Simulation summary

the gas-phase dissociative electron attachment e⁻ + SnMe3F → SnMe2F + CH3⁻
functional: B2GP-PLYP-D3(BJ)//ωB97X-D3(BJ)
remark: not checked against measurements
thermochemical onset at 0 K: 2.95 eV

the gas-phase dissociative electron attachment e⁻ + Si(NMe2)3(OEt) → Si(NMe2)3⁻ + OEt
functional: r2SCAN-D4//ωB97X-D3(BJ)
remark: not checked against measurements; a structure keeps a stray imaginary mode
thermochemical onset at 0 K: 3.91 eV

gas-phase dissociative ionization e⁻ + Zr(SiH3)(OMe)3 → Zr(SiH3)(OMe)2⁺ + OCH3 + 2 e⁻
functional: B2GP-PLYP-D3(BJ)//ωB97X-D3(BJ)
remark: not checked against measurements
thermochemical onset at 0 K: 11.27 eV

GeF(OH)2⁻ formation through loss of neutral OH in DEA to gaseous GeF(OH)3
functional: ωB97M-V//ωB97X-D3(BJ)
remark: not checked against measurements
thermochemical onset at 0 K: 1.45 eV

gas-phase ion-pair formation e⁻ + ZrEt → Zr⁺ + C2H5⁻ + e⁻
functional: B2GP-PLYP-D3(BJ)//ωB97X-D3(BJ)
remark: not checked against measurements; a ground state's spin is unsure; an atom's spin-orbit lowering may be too small
thermochemical onset at 0 K: 9.16 eV

H atom elimination from HfHCl2 upon gas-phase electron capture to leave the HfCl2⁻ anion
functional: PBE0-D3(BJ)//ωB97X-D3(BJ)
remark: not checked against measurements
thermochemical onset at 0 K: 1.73 eV

gas-phase electron-impact dissociative ionization HfH2F2 + e⁻ → F⁺ + HfH2F + 2e⁻
functional: ωB97M-V//ωB97X-D3(BJ)
remark: not checked against measurements; a structure keeps a stray imaginary mode
thermochemical onset at 0 K: 24.68 eV

gas-phase dissociative electron attachment e⁻ + GeH(OMe) → Ge(OMe)⁻ + H
functional: PBE0-D3(BJ)//ωB97X-D3(BJ)
remark: not checked against measurements
thermochemical onset at 0 K: 2.04 eV

FeBr(g) + e⁻ → Fe(g) + Br⁻(g)
functional: r2SCAN-D4//ωB97X-D3(BJ)
remark: not checked against measurements; a ground state's spin is unsure
thermochemical onset at 0 K: -0.01 eV

Cl atom elimination from InCl2I upon gas-phase electron capture to leave the InClI⁻ anion
functional: PBE0-D3(BJ)//ωB97X-D3(BJ)
remark: not checked against measurements
thermochemical onset at 0 K: 0.36 eV

the gas-phase dissociative ionization e⁻ + SiH3(NH2) → SiH2(NH2) + H⁺ + 2 e⁻
functional: r2SCAN-D4//ωB97X-D3(BJ)
remark: not checked against measurements
thermochemical onset at 0 K: 17.24 eV

gas-phase ion-pair formation e⁻ + Te(SiMe3)Cl → TeCl⁻ + SiMe3⁺ + e⁻
functional: CCSD(T)//ωB97X-D3(BJ)
remark: not checked against measurements
thermochemical onset at 0 K: 6.77 eV